Simulation summary

clean Ru(0001) vs. amorphous SiO$_2$ with 4.1 OH/nm², initial uptake of tricarbonyl(trimethylenemethane)ruthenium after the inhibitor trimethoxy(propyl)silane (100 Pa; a layer with a one-molecule gap in each cell wherever it stays), precursor pressure at the surface 10 Pa by transition-state theory on optB88-vdW//r2SCAN+rVV10 (no better than guessing on published processes) (remark: r2SCAN+rVV10 missed its lab check on sticking probabilities; first steps on ideal surfaces, not a film's selectivity; one patch of a glass that a learned potential made; the limits are for a further step that takes 1 s or no time; the reference surface relaxed to a lower form; the slab has a lower form; this approach missed its lab check on selectivity; uptake on Ru(0001) may be too high) => lower limit of log10 of the uptake rate on Ru(0001) over that on SiO2 (250 °C) 9.5, lower limit of log10 of the uptake rate on Ru(0001) over that on SiO2 (350 °C) 8.8, upper limit of log10 of the uptake rate on Ru(0001) over that on SiO2 (250 °C) 13.6, upper limit of log10 of the uptake rate on Ru(0001) over that on SiO2 (350 °C) 12.3